Simulation summary

formula & symmetry & system & theory & remark & result \\
\hline
non-crystalline InGaZnO$_{4}$ formed by cooling at 270 kelvin per picosecond & - & O atom (bonded to 1 In, 1 Ga and 1 Zn; 2.57 Å from the defect) at an O vacancy holding one H (charge -1; as H on metal; the missing O was bonded to 2 In, 1 Ga and 1 Zn; nearest metals Ga at 1.8 Å, Zn at 1.9 Å, In at 2.3 Å, In at 3.5 Å and In at 3.6 Å) & HSE06 on r2SCAN geometries & such values missed their lab check; a learned potential made the glass; metals trap two of the electrons, and in HSE06 such forms are almost never as stable as charge +1; includes a lasting rearrangement of the glass & C_Q (e²qQ/h) of ¹⁷O 5.23 MHz \\
aluminum on the Ru sublattice at the Σ3 (111)[1$\bar{1}$0] symmetric tilt grain boundary in RuAl with the CsCl structure & - & solute coverage 1.62 atoms/nm² & LAK + Landauer transport & the same calculation in r2SCAN missed its lab check on pure metals' clean boundaries; may not be converged & solute contribution to the specific grain boundary resistance 0.56 fΩ m²; specific resistance 2.09 fΩ m²; average reflection probability R 74.4 %; area-normalised Landauer conductance, G/A 0.3554 ×10¹⁵ S/m² \\
reaction AlH(OH)$_{2}$(g) + e⁻ → Al(OH)$_{2}$⁻(g) + H(g) & - & - & B2GP-PLYP-D3(BJ)//ωB97X-D3(BJ) & not checked against measurements & thermochemical reaction threshold ΔE(0 K) 2.25 eV \\
interstitial C at the Σ9 (221)[1-10] symmetric tilt grain boundary in fluorite CoSi2 & - & one solute atom per 1.27 nm² & PBEsol & not checked against measurements & Δ(2γ_int) per solute atom in the Rice-Wang model, solute at its most stable site on either fracture surface (negative = embrittling) -0.85 eV \\
aqueous [MnCl4]²⁻ & - & tetrahedral, sextet & B3LYP-D4/C-PCM with no outer waters & - & ZPVE 8.7 kJ mol⁻¹; harmonic frequency ω of the symmetric stretching vibration of the bonds around Mn 237 cm⁻¹; manganese coordination number (CN) 4 \\
fluorine-doped silicate glass (SiOF) with 7 at% F (Si$_{36}$F$_{8}$O$_{68}$ supercell) & - & one N2 molecule, diffusion bottleneck of a single cell, in an Si11O11 ring, centered 2.09 Å from the closest atom of the guest-free glass, closest contact d(N–O) = 2.66 Å & r2SCAN on r2SCAN+rVV10 geometries & not checked against measurements; the glass is a bond-switching model & gas permeation barrier, taken as the maximum insertion energy along the easiest path through the glass with respect to the free gas 0.78 eV; percolation barrier for diffusion through the glass, measured from the deepest site 0.82 eV \\
gas-phase dissociative electron attachment e⁻ + La(iPr-fmd)2 → La(iPr-fmd)⁻ + iPr-fmd & - & iPr-fmd: N,N'-diisopropylformamidinato & PBE0-D3(BJ)//ωB97X-D3(BJ) & not checked against measurements & thermochemical reaction threshold ΔE(0 K) 4.32 eV \\
clean platinum (111) surface & - & reaction [C5H6O2]H* + HfCl4 → [C5H6O2]HfCl3* + HCl at a full inhibitor layer of acetylacetone (enol) (bound by Hacac → C5H7O2* + ½ H2; 2.4 per nm²), lateral cell area 1.67 nm², under 10 Pa of gas & transition-state theory on r2SCAN+rVV10 & not checked against measurements; with estimated vibrations & log10 of net reaction events per site per second at 150 °C, disregarding competing reactions 3.6; log10 of net reaction events per site per second at 250 °C, disregarding competing reactions 3.4; log10 of net reaction events per site per second at 350 °C, disregarding competing reactions 2.9 \\
the gas-phase ion-pair formation e⁻ + GaCl2(AsH3) → GaCl(AsH3)⁺ + Cl⁻ + e⁻ & - & - & CCSD(T)//ωB97X-D3(BJ) & not checked against measurements & thermochemical reaction threshold ΔE(0 K) 7.12 eV \\
an O vacancy in amorphous In-Ga-Zn oxide (In:Ga:Zn = 1:4:1) & - & 174-atom sample no. 5, Fermi level at the conduction band minimum, against ½O2 & r²SCAN & a learned potential made the glass; not checked against measurements & defect formation energy at the lowest-energy site, q = +2 2.42 eV; defect formation energy at the lowest-energy site, q = 0 2.32 eV \\
the gas-phase reaction WOCl → WO + Cl & - & - & a collision-limit estimate on ωB97M(2)//PBE0-D3(BJ) with Lindemann falloff & not checked against measurements; spin-orbit coupling is treated only roughly; a ground state's spin is unsure & lg(k$_{upper}$ / s⁻¹) at 300 °C, 100 Pa of N$_{2}$ -30.1 \\
hydroxylated monoclinic HfO2(001), with 7.6 bridging OH per nm² & - & Hf atom (in C6H18HfN3; bonded to 3 N, and to 3 O of the surface) of the adsorbed product of the step O-H* + Hf(NMe2)4 → O-Hf(NMe2)3* + HNMe2, coverage 0.95 per nm² & r2SCAN ΔSCF on r2SCAN+rVV10 geometries & not checked against measurements; the product may have lower forms; less sure for a transition metal in a compound & Hf 4f7/2 CLS (reference: Hf bonded to 4 N in gas-phase TDMAHf) 0.38 eV; initial-state part of the Hf 4f7/2 shift (relative to Hf bonded to 4 N in gaseous Hf(NMe2)4) 1.24 eV; final-state (screening) part of the Hf 4f7/2 shift (relative to Hf bonded to 4 N in gaseous Hf(NMe2)4) -0.86 eV \\
Si-terminated (210) surface of TiSi (indexed with b < c < a) with a layer of adsorbed I atoms & - & lateral cell area: 0.97 nm² & rev-vdW-DF2 & - & Φ at 1.0 adsorbates per nm² 4.72 eV; mean net charge per adsorbate from Bader analysis, coverage 1.0 per nm² -0.48 e; Φ at 3.1 adsorbates per nm² 4.78 eV; mean net charge per adsorbate from Bader analysis, coverage 3.1 per nm² -0.45 e; Φ at 4.1 adsorbates per nm² 4.76 eV; mean net charge per adsorbate from Bader analysis, coverage 4.1 per nm² -0.45 e \\
Mn_5/ML-MoS$_{2}$ (ML = monolayer) & - & best structure from the search, no reaction with the substrate & rev-vdW-DF2 & the same calculation in r2SCAN+rVV10 missed its lab check & energy gain per atom on clustering of isolated adatoms (positive if clustering is favorable) 1.10 eV; cohesive energy per atom of the adsorbed cluster, including its bonding to the surface, vs. free atoms (positive = bound) 2.08 eV \\
isolated system of one neutral oxygen atom and one neutral bismuth atom & - & most stable electronic state found, E = 0 for the dissociated atoms & scalar-relativistic r2SCAN & not checked against measurements; lacks spin-orbit coupling, which matters here & V(r = 0.9 Å) 133.4 eV; V(r = 1 Å) 83.55 eV; V(r = 1.1 Å) 51.63 eV; V(r = 1.2 Å) 30.00 eV; V(r = 1.3 Å) 16.16 eV; V(r = 1.4 Å) 7.494 eV \\
antipolar orthorhombic (Pbca) Hf0.5Zr0.5O2 with Ca on 6.25% of the cation sites and W on 6.25% of the cation sites & - & stress-free, one quasi-random Hf14Zr14Ca2W2O64 cell & r2SCAN+rVV10 & not checked against measurements & E − E_Pca2_1 -15.3 meV per formula unit \\
the gas-phase dissociation Se(OH)2⁻ → Se(OH)⁻ + OH & - & - & ωB97M-V//ωB97X-D3(BJ) & not checked against measurements & dissociation energy at 0 K 1.77 eV \\
wurtzite beryllia & P6$_{3}$mc, no. 186 & point defect H$_{\mathrm{i}}$, trigonal C_3v center, charge q = -1 & HSE06 at r2SCAN's lattice & - & average H–Be bond length over 3 bonds to the defect H 1.431 Å \\
periodic stack of TiO$_{2}$ and ZrO$_{2}$ (001) layers sharing one rutile lattice & - & 3 and 3 cation planes in turn, stress-free, space group Amm2, the ideal rutile cell's axes a ≤ b, single domain at 0 K and fixed strain & PBEsol & the same calculation in r2SCAN+rVV10 missed its lab check; the cell is polar, so this may be a frozen ferroelectric's response; undoped rutile TiO2 comes out much too soft & lowest principal static dielectric constant 47.2; middle principal value of the diagonalised static permittivity tensor 83.3; ε$_{static}$ (largest eigenvalue) 1050 \\
gas-phase dissociative ionization e⁻ + InHEt2 → InHEt + C2H5⁺ + 2 e⁻ & - & - & CCSD(T)//ωB97X-D3(BJ) & not checked against measurements & thermochemical reaction threshold ΔE(0 K) 10.59 eV \\
amorphous In-Zn oxide (In:Zn = 1:1) & - & O atom (bonded to 3 In and 1 Zn; 3.30 Å from the defect) at an O vacancy (charge 0; the missing O was bonded to 2 In and 1 Zn; nearest metals Zn at 1.7 Å, In at 1.7 Å, In at 2.1 Å, In at 3.2 Å and In at 3.4 Å) & LAK on r2SCAN geometries & such values missed their lab check; a learned potential made the glass & C_Q (e²qQ/h) of ¹⁷O 1.46 MHz \\
otherwise H-covered Si(110) & - & reaction SiF4(g) → SiF3* + F* (dissociative adsorption) at two bonded surface atoms (bare Si and bare Si), 1.25 nm² cell & transition-state theory on RPBE//r2SCAN+rVV10 & r2SCAN+rVV10 missed its lab check on barriers & log10 of the gas-surface reaction rate per available site (s⁻¹) at a reactant partial pressure of 1 Torr and 400 °C -4.5; log10 of the gas-surface reaction rate per available site (s⁻¹) at a reactant partial pressure of 1 Torr and 600 °C -2.9; log10 of the gas-surface reaction rate per available site (s⁻¹) at a reactant partial pressure of 1 Torr and 800 °C -1.9; log10 of the gas-surface reaction rate per available site (s⁻¹) at a reactant partial pressure of 1 Torr and 1000 °C -1.2 \\
TS of the silylation Ti(CH$_{3}$)Cl$_{3}$(g) + Si$_{2}$H$_{6}$(g) → Ti(SiH$_{3}$)Cl$_{3}$(g) + SiH$_{3}$CH$_{3}$(g) & - & singlet-state reaction & ωB97X-D3(BJ) & - & bond-forming Si···C distance 2.17 Å; Mayer bond order of the forming Si-C bond 0.54 \\
gas-phase ion-pair formation e⁻ + SiH2(py) → SiH(py)⁺ + H⁻ + e⁻ & - & py: pyridine & CCSD(T)//ωB97X-D3(BJ) & not checked against measurements & thermochemical reaction threshold ΔE(0 K) 8.25 eV \\
surface step Al(C₂H₅)₂* + RhCl₃* → Al(C₂H₅)₂Cl* + RhCl₂* on the Al/Rh-terminated (110) face of RhAl & - & - & r2SCAN+rVV10//rev-vdW-DF2 & this method puts whole depositions too far uphill & reaction energy with each species adsorbed separately -0.88 eV \\
gallium(III) nitride & - & point defect Li$_{\mathrm{Ga}}$, charge 0, spin 1, about Cs symmetry, nucleus: Ga with 4 N at 1.94 to 1.95 Å, 3.54 Å from the atom with the most spin & HSE06 & the isotropic part lacks core polarization & smallest-magnitude principal value of the ⁶⁹Ga hyperfine tensor -5.69 MHz; ⁶⁹Ga principal hyperfine coupling constant (second largest in magnitude) -6.40 MHz; ⁶⁹Ga principal hyperfine coupling constant (largest in magnitude) -6.50 MHz \\
hexagonal La2O3 & P-3m1 & interstitial B & r2SCAN with HSE06 band edges & a lower state may be missing & zero-phonon line (ZPL) for hole capture at q = -1 3.91 eV; relaxation energy for hole capture in charge state -1 0.97 eV; avg. phonon energy (h⁺ capture at q = -1) 76 meV; crossing-point barrier for nonradiative multiphonon hole capture by the center in charge state -1 2.23 eV; 300 K emission peak width (FWHM) for capture of a VBM hole by the -1 charge state 0.67 eV \\
isolated system of one neutral strontium atom and one neutral lutetium atom & - & lowest-lying electronic state obtained & scalar-relativistic r2SCAN & - & E$_{HOMO}$ at R = 0.8 Å -3.60 eV; E$_{HOMO}$ at R = 0.9 Å -3.41 eV; E$_{HOMO}$ at R = 1 Å -4.05 eV; E$_{HOMO}$ at R = 1.1 Å -4.04 eV; E$_{HOMO}$ at R = 1.2 Å -3.03 eV; E$_{HOMO}$ at R = 1.3 Å -3.17 eV \\
CpNiNO/SiH$_{3}$N(CH$_{3}$)$_{2}$ thermal ALD process for NiSi on Ni/Si-terminated NiSi(111) & - & doses: 10 Pa for 2 s then 100 Pa for 10 s, with 5 s purges & a mean-field microkinetic model on RPBE//rev-vdW-DF2 (worse than guessing on published processes) & this model missed its lab check; the model has no sink for the precursor's carbon, so any that stays limits growth; saturation is unsure, as dense layers rebuild the surface; no growth of NiSi, with solid SiO2 favoured; that may be false, as this functional puts deposition too far uphill; not yet steady & net areal density of Ni atoms added per cycle at 100 °C 0.0052 atoms/nm²; net areal density of Si atoms added per cycle at 100 °C 0.00 atoms/nm²; net areal density of Ni atoms added per cycle at 300 °C 0.00 atoms/nm²; net areal density of Si atoms added per cycle at 300 °C 0.012 atoms/nm²; net areal density of Ni atoms added per cycle at 400 °C 0.028 atoms/nm²; net areal density of Si atoms added per cycle at 400 °C 0.037 atoms/nm² \\
aqueous Si-N acid hydrolysis of Si(NHSiH$_{3}$)$_{3}$-NH$_{2}$ (SiN cluster model) with H$_{3}$O⁺ & - & 3 additional explicit H₂O, etchant at 1 mol L⁻¹, associative reaction path & ωB97M-V/SMD//B3LYP-D4 & this method missed its lab check; ωB97M-V's Si-N barriers are far below those from measured etch rates & Gibbs energy of activation at 25 °C taken as the largest increase from the reactants or any preceding minimum 30.7 kJ mol⁻¹; common logarithm of the transition-state theory (TST) rate per bond per second in 1 molar etchant at 25 °C 7.4; decimal logarithm of the second-order Eyring rate coefficient per bond in dm³ mol⁻¹ s⁻¹ at 25 °C and infinite dilution 9.9 \\
S substituting for Si at the metastable form of the coincidence interface of Si-terminated NiSi2(111) with O-terminated α-quartz SiO2(0001) & - & one solute atom per 0.88 nm², matched at 7:4 surface cells, rotated by 19.1°, SiO2 strained by 2.4% and 2.4% & RPBE & the same calculation in r2SCAN missed its lab check; an idealized interface, with no sites tried inside the SiO2; the partner has distorted; the clean interface may be only metastable; the two sides sheared, so it depends on the coverage; the fracture surfaces are metastable; the conductor would break within itself first; the bare oxygen-rich face may have a lower form & Δ(2γ_int) per solute atom in the Rice-Wang model, solute on the NiSi$_{2}$ fracture surface (negative = embrittling) -1.76 eV \\
reaction Si(CH3)2(OCH(CH2N(CH3)2)(CH3))* → dmap* + Si(CH3)2* on Cu(111) & - & dmap: 1-dimethylamino-2-propoxide & RPBE//rev-vdW-DF2 & not checked against measurements & reaction energy with each species adsorbed separately 0.72 eV \\